Simulation summary

compound	symmetry	case	theory	remark	result	experiment
gas-phase dissociative electron attachment e⁻ + PhNO2 → Ph⁻ + NO2	-	parent molecule: nitrobenzene	B2GP-PLYP-D3(BJ)//ωB97X-D3(BJ)	not checked against measurements	thermodynamic threshold (T = 0 K) 2.01 eV	-
gas-phase reaction SnCl2 + HF → SnFCl + HCl	-	-	transition-state theory on ωB97M-V//PBE0-D3(BJ)	not checked against measurements; the saddle lies below the separated products; the reactants first form a complex; the barrier from the reactants' complex may be much higher	lg(k′/s⁻¹) at 200 °C and 100 Pa coreactant partial pressure, pseudo-first-order 3.8; lg(k′/s⁻¹) at 300 °C and 100 Pa coreactant partial pressure, pseudo-first-order 3.7; lg(k′/s⁻¹) at 400 °C and 100 Pa coreactant partial pressure, pseudo-first-order 3.6	-
gaseous TaO(NH2)⁻	-	doublet, anion of: amidooxotantalum	ωB97X-D3(BJ)	-	Ta-O internuclear distance 1.743 Å; Ta-N internuclear distance 2.023 Å; angle N-Ta-O 122 deg	-
hexagonal VSi2	-	(0001) single crystal, transport along [11-20], fully diffuse surface scattering (p = 0)	r2SCAN + a Boltzmann size-effect model	not checked against measurements; its bulk resistivity comes from a calculation that missed its lab check	electrical resistivity at T = 295 K for a square cross-section interconnect line with 5 nm width 99.9 μΩ·cm; electrical resistivity at T = 295 K for a square cross-section interconnect line with 10 nm width 84.7 μΩ·cm; electrical resistivity at T = 295 K for a square cross-section interconnect line with 20 nm width 76.9 μΩ·cm	-
diamond cubic Si	Fd-3m	Pd on Si's site, net spin 0 μB at charge +2 and 1 μB at charge +1	DD-r2SCAN	-	(2+/+) level relative to the valence band maximum 0.04 eV; (2+/+) level's depth below the conduction band minimum 1.11 eV	Si (Fd-3m): defect level above the valence band = 0.14 eV (single crystal, for Pd, double donor, substitutional)
RuSi	Pm-3m	interstitial F, under 1 bar of F2, if no compound forms	r2SCAN+rVV10 on rescaled r2SCAN geometries	not checked against measurements	log₁₀ solubility of F (F/host atomic ratio) at 100 °C -36.0; log₁₀ solubility of F (F/host atomic ratio) at 400 °C -21.7; log₁₀ solubility of F (F/host atomic ratio) at 800 °C -15.1	-
amorphous Al2O3 film surface with an areal OH density of 7.2/nm²	-	reaction OH* + BuPO3H2 → O2P(OH)Bu* + H2O (BuPO3H2 = butylphosphonic acid), 1.11 nm² periodic slab model	r2SCAN+rVV10	one patch of a glass that a learned potential made; other bonds change too; the path is probably at a poor site; the slab has a lower form	length of the new Al-O bond in the product 1.88 Å	-
gaseous AlH2Ph	-	-	PBE0-D3(BJ)	-	central-atom-to-ligand Al-H distance 1.587 Å; central-atom-to-ligand Al-C distance 1.939 Å; q(Al) of the central atom, IAO 0.80 e; QTAIM charge on the central Al 2.25 e	-
gaseous Te(OEt)2	-	name: diethoxotellurium	B2GP-PLYP-D3(BJ)//ωB97X-D3(BJ)	not checked against measurements	vertical IE 8.04 eV; adiabatic ionisation energy 7.68 eV; EA_adiab 1.15 eV; vertical detachment energy of the anion 2.69 eV	-
amorphous indium gallium zinc oxide with an atomic ratio of In:Ga:Zn = 2:1:1	-	In atom (bonded to 5 O; 3.91 Å from the defect) at interstitial H (charge -1; as a hydroxyl; nearest metals Zn at 2.1 Å, Zn at 2.3 Å, Ga at 2.3 Å, In at 2.7 Å and In at 3.0 Å)	HSE06 on r2SCAN geometries	such values missed their lab check, which had only other elements; a learned potential made the glass; it may ionize in a larger cell; metals trap two of the electrons, and in HSE06 such forms are almost never as stable as charge +1	¹¹⁵In quadrupole coupling C_Q (eQV_zz/h) 229 MHz	-
a Si dangling bond (backed by three O) near the interface of SiO2 on the polar faces of 4H-SiC	-	4.6 Å into the amorphous SiO2 from interface 1, the Si face, (0001), of 4H-SiC against SiO2, total charge 0, reaction: Si• + HF → Si-F + H	r2SCAN + harmonic transition-state theory	one path at one site in one model; the released atom ends up bonded, not free; an end point may not be fully relaxed; more than one step, with one saddle converged; the reactants have a lower arrangement; only H's modes are counted; no tunnelling; not checked against measurements	kH/kD for the forward reaction at 125 °C 4.7; kH/kD for the forward reaction at 400 °C 2.7	-
beta-Si3N4	P63/m	point defect As_Si, spin-polarized, total moment 1 μB at charge state -4 and 0 μB at charge state -5	DD-r2SCAN	it has rearranged away from the named sites; one charge is never the lowest (negative U); an unsure charge correction; such values missed their lab check	E_opt (vertical), electron photoionization to the conduction band from charge -5 1.79 eV; vertical emission energy for recombination of a valence band hole with the defect in charge state -5 5.16 eV	-
gallium arsenide (GaAs)	F-43m	Ni interstitial at the As-core 30° Shockley partial dislocation, Burgers vector 1/6⟨112⟩, line along ⟨110⟩, glide plane (111), core structure: glide set, with its core atoms paired along the line, one defect per 16.0 Å of line	HSE06 on r2SCAN geometries	not checked against measurements; includes the potential of a charged line, which depends on the cell	(+1/-1) transition level above the bulk valence band maximum for the defect at the dislocation core 0.19 eV	-
rearranged fluorinated monoclinic HfO2(-111) with surface F, after 2-for-1 replacement of oxygen by fluorine (4.6 O replaced per nm²)	-	in-plane supercell area: 1.31 nm2	r2SCAN+rVV10	a rebuilt layer, which a real surface needn't reach	average Bader charge on added F atoms coordinated to 2 Hf -0.74 e; average F-Hf distance for added F with 2 bonded Hf neighbors 2.107 Å	-
normal-density amorphous SiO2 generated by bond switching	-	one CO molecule, at the migration bottleneck of one glass model, inside a ring with 7 Si and 7 O members, centred 2.18 Å from the nearest atom before gas insertion, tightest contact 2.46 Å from guest C to host O	PBE0-D3(BJ) on r2SCAN+rVV10 geometries	not checked against measurements; the glass is a bond-switching model	permeation barrier (highest point on the lowest-barrier path through the glass, relative to the free gas) 1.02 eV; diffusion activation energy ED (maximum along the most favourable pathway through the glass, measured from the most stable site) 1.36 eV	-
gas-phase ligand exchange Cu(Me-amd) + Al(CH3)3 → Cu(CH3) + Al(Me-amd)(CH3)2	-	Me-amd: N,N'-dimethylacetamidinate	transition-state theory with Eckart tunneling on ωB97M-V//ωB97X-D3(BJ)	not checked against measurements; in ωB97M-V at 300 °C it's limited by collisions, so only an upper bound; overstated, as the saddle lies below the reactants	log10(k∞/cm³ molecule⁻¹ s⁻¹) at 100 °C -9.5; log10(k∞/cm³ molecule⁻¹ s⁻¹) at 200 °C -9.4; log10(k∞/cm³ molecule⁻¹ s⁻¹) at 300 °C -9.4; log10(k∞/cm³ molecule⁻¹ s⁻¹) at 400 °C -9.4	-
InGaZnO4 in the amorphous state	-	O atom (bonded to 2 In and 1 Ga; 3.43 Å from the defect) at interstitial H (charge -1; as a hydroxyl; nearest metals Zn at 2.3 Å, Ga at 2.5 Å, Zn at 2.8 Å, Ga at 2.9 Å and Ga at 3.2 Å)	r2SCAN	not checked against measurements; a learned potential made the glass; it may ionize in a larger cell; metals trap two of the electrons, and in HSE06 such forms are almost never as stable as charge +1; includes a lasting rearrangement of the glass; without the cell's charged background, about 0.2 eV higher per unit of positive charge; with the core hole its sign may differ	initial-state O 1s core-level binding energy shift relative to the O average in the defect-free film -0.40 eV; defect-induced initial-state shift in the O 1s binding energy of the same atom -0.06 eV	-
one chlorine atom introduced into the amorphous Ti35Si22N43 structure	-	averaged over the simulated samples	r2SCAN on a learned potential's geometries	the chain of hops may not join up in DFT; a learned potential made the glass	mean hop length along the easiest endless path 1.3 Å	-
the gas-phase dissociative ionization e⁻ + iPrCp → C8H10⁺ (SMILES CC(C)C1=CC=C[C]1) (rearranged) + H + 2 e⁻	-	parent molecule: isopropylcyclopentadienyl radical	B2GP-PLYP-D3(BJ)//ωB97X-D3(BJ)	not checked against measurements	thermodynamic threshold (T = 0 K) 11.95 eV	-
previously adsorbate-free (10-10) face of AlN loaded with 9.7 HBr per square nanometer	-	in-plane supercell area: 0.93 nm2	rev-vdW-DF2//r2SCAN+rVV10	a rebuilt layer, which a real surface needn't reach	vacuum-level shift ΔE_vac from the unmodified surface, with the slab-interior potential as reference 2.56 eV	-
amorphous Ga-Zn-O with Ga:Zn = 5:1	-	O atom (bonded to 3 Ga; 3.07 Å from the defect) at an O vacancy (charge 0; the missing O was bonded to 2 Ga and 2 Zn; nearest metals Zn at 1.6 Å, Ga at 1.6 Å, Zn at 2.2 Å, Ga at 2.3 Å and Ga at 3.2 Å)	r2SCAN	such values missed their lab check; a learned potential made the glass	oxygen-17 quadrupolar coupling C_Q 5.81 MHz; quadrupole asymmetry parameter η 0.31	-
one Se atom on free-standing graphene with a six-atom hole (one ring)	-	-	r2SCAN+rVV10	barely checked against measurements	binding energy Eb at the lowest-energy site (with respect to the isolated atom, positive for binding) 6.72 eV	-
third transition state in the aqueous cleavage of the B-O bond of B(OH)2-OPO(OH)2 (a cluster model of borophosphosilicate glass) by acid hydrolysis with H3O⁺	-	3 further explicit waters, etchant at 1 mol/L, associative path; at this point: B-O breaks	B3LYP-D4/C-PCM	-	B–O distance to the leaving group 1.877 Å; magnitude of the imaginary wavenumber 196 cm⁻¹	-
the reaction Ni(iPr-amd)2* → Ni(CH3CH(CH2)NC(CH3)NCH(CH3)CH3)(iPr-amd)* + H* on Al/Ni-terminated NiAl(110) precovered with 8.5 H per nm²	-	1.64 nm² cell, iPr-amd: N,N'-diisopropylacetamidinate	rev-vdW-DF2	this method missed its lab check on clean surfaces' barriers; the clean surface was searched harder than the layer; it binds differently on the clean surface	ΔΔE_TS (covered − clean, each vs. gas phase) 1.30 eV	-
gaseous Mn(iPr-amd)2	-	iPr-amd: N,N'-diisopropylacetamidinato	PBE0-D3(BJ)	-	shortest Mn-N distance, centre to ligand 2.100 Å; longest center-to-ligand Mn-N distance 2.104 Å; q(Mn) of the central atom, IAO 1.28 e; QTAIM charge on the central Mn 1.40 e	-
gas-phase dissociative electron attachment e⁻ + ZnMe(OSiH3) → Zn(OSiH3)⁻ + CH3	-	-	r2SCAN-D4//ωB97X-D3(BJ)	not checked against measurements	thermodynamic threshold (T = 0 K) 1.03 eV	-
a 3-atom Ni cluster on bare MgO(100)	-	lowest flat-lying form	r2SCAN+rVV10	-	minimum intra-cluster Ni-Ni bond length 2.30 Å; d_min to surface O 1.98 Å; total Bader charge of the cluster -0.33 e; cluster-projected net spin moment, Hirshfeld scheme 4.0 Bohr magnetons; cluster/support interaction energy with the isolated cluster kept at its adsorbed geometry (positive for attraction) 3.47 eV	-
gas-phase dissociative ionization e⁻ + ZrPhCl3 → ZrPhCl2 + Cl⁺ + 2 e⁻	-	-	ωB97M-V//ωB97X-D3(BJ)	not checked against measurements	thermodynamic threshold (T = 0 K) 18.05 eV	-
hafnium zirconium oxide (HfZrO4)	Cmmm	point defect P_Hf	DD-RSH-CAM	-	nearest-neighbour distance dNN of P (neighbour: O), charge +1 1.54 Å; off-center displacement of P (charge state +1) 0.70 Å; nearest-neighbour distance dNN of P (neighbour: O), charge -1 1.64 Å; off-center displacement of P (charge state -1) 0.59 Å	-
near-interface oxygen vacancy in a-Al2O3/a-InGaZnO4	-	4.3 Å from interface 1 in a-Al2O3, coordinated by 4 Al	HISS	one site in one model; shallow levels aren't counted; includes a wider rearrangement of the stack; a lower structure may be missing	stable charge state across the a-InGaZnO4 band gap 2 e	-
4H-SiC	-	point defect Rh_C, 4H, C(k) site, q = +1	r2SCAN	-	d(Rh–Si) for the 3 closest Si atoms 2.21 Å; Rh–Si stretching force constant for the 3 nearest Si neighbors 14.2 eV/Å²; 4th shortest Rh–Si interatomic distance 2.24 Å; Rh–Si stretching force constant for the 4th nearest Si atom 11.7 eV/Å²	-
gas-phase reaction CuCp(CNMe) → CuCp + CNMe	-	CNMe: methyl isocyanide	ωB97M(2)//PBE0-D3(BJ)	this method missed its lab check	bond dissociation enthalpy (BDE) at 298 K 243.2 kJ/mol	-